Task: estimate the transition-state theory on optB88-vdW//r²SCAN+rVV10 result for bis(ethylcyclopentadienyl)ruthenium adsorbed on a full inhibitor layer of 1,3-dimethylimidazol-2-ylidene (bound by IMe + H* → C5H9N2*; 0.7 per nm²) on non-crystalline SiO$_{2}$ with 4.1 surface OH groups per square nanometer (A = 1.45 nm², P = 10 Pa) (remark: not checked against measurements; one patch of a glass that a learned potential made; the slab has a lower form; with estimated vibrations).
Answer: log10 of the equilibrium fractional coverage by the intact molecule at 250 °C, ignoring reactions -2.5